With r2SCAN+rVV10, we obtain for AlMe3 adsorbed on fluorinated bixbyite Y2O3(111), with 3.1 bridging F per nm² (molecular adsorption, coverage 0.52 nm⁻²) a shortest C-Y bond length between adsorbate and surface of 2.71 Å, a shortest Al-O bond length between adsorbate and surface of 1.82 Å, a largest Al-C bond length change, adsorbed minus free molecule of 0.095 Å and a largest C-H bond length change, adsorbed minus free molecule of 0.012 Å.